Simulation summary

Q: What does r²SCAN+rVV10 give for wz-GaN:Zn,Zr with 8.33% Zn and 8.33% Zr as percentages of all cation sites ((0001) epitaxial film, -2% biaxial strain, alloy modeled by one Ga₄₀Zn₄Zr₄N₄₈ SQS)?
A: The unit-cell volume per cation site is 22.74 Å3, the c/a is 1.665, the mean dimensionless internal parameter, u is 0.3735 and the mean biaxial stress (tension positive) is -8.4 GPa.

Task: estimate the r²SCAN+rVV10 result for wz-Al₀.₆₇Sc₀.₃₃N with a cation-site B concentration of 16.7% (Al₂₄Sc₁₆B₈N₄₈ SQS (one configuration), (0001) film strained biaxially by -1%, homogeneous +P to -P or reverse switching through the layered hexagonal structure).
Answer: volume per cation at the transition state 20.50 Å3, transition-state c/a ratio 1.464 and calculated band gap (at the transition state) 1.55 eV

Task: estimate the r²SCAN+rVV10 result for wurtzite Ga0.75Sc0.25N with Gd on 16.7% of the cation sites (stress-free, one quasi-random Ga28Sc12Gd8N48 cell).
Answer: unit-cell volume per cation site 26.09 Å3, c/a 1.540 and mean dimensionless internal parameter, u 0.3934

Q: What does r²SCAN+rVV10 give for wurtzite GaN in which Be replaces 6.25% of the cations and 2.08% of the N sites are left vacant for charge compensation (stress-free, single Ga₄₅Be₃N₄₇ special quasirandom structure, lowest-barrier path found without constraints for polarization reversal in 48 formula units)?
A: The volume per cation at the transition state is 22.86 Å3, the transition-state c/a ratio is 1.652 and the calculated band gap (at the transition state) is 1.10 eV.